DFT results

- Sr2NiPtO6 [P21/c]: r²SCAN+U mean atomic volume 12 A^3/atom
- YSc2MgN [P4/mmm]: DFT (r2SCAN) bare intraband plasma frequency ħω_p 2.00 eV, lowest bare plasma energy over all polarisations 1.83 eV, energy of the lowest plasmon mode 12.05 eV, solar absorptance of an opaque sample 54 %, T_lum (film thickness 10 nm) 31 %, hyperbolic spectral bandwidth Δ(ħω) 0.00 eV
- YCoNiP2 [I-4m2]: DFT (r2SCAN) d ln M/d ln V 1.34, K 152 GPa
- Hf3Zr3IrBi2 [P-62m]: DFT (r2SCAN) C11 200 GPa, C12 94.7 GPa, C13 79.8 GPa, C33 183 GPa, C44 81.4 GPa
- HfTaCo2H6 [Amm2]: DFT (r2SCAN) Hf 5d PDOS at E_F (states/eV/Hf atom) 0.38, Ta 5d PDOS at E_F (states/eV/Ta atom) 0.72, Co 3d PDOS at E_F (states/eV/Co atom) 0.53, H 1s PDOS at E_F (states/eV/H atom) 0.012
- Rb2CdThSe4 [P2/m]: r²SCAN+rVV10 heat of formation -1.5 eV/atom
- ScPTe [Pnma]: DFT (r2SCAN) ε_2 at 3 eV excluding the intraband (Drude) term 21, ε_2 at 5 eV excluding the intraband (Drude) term 12
- Ba2TbWO6 [C2/m]: r²SCAN+U shifted to the HSE06 gap n(0) 2.19, ion-clamped dielectric constant 4.79, refractive index n (λ = 589 nm) 2.30, long-wavelength birefringence 0.017, 589 nm birefringence 0.090, direct absorption onset at α = 1 μm⁻¹ 2.57 eV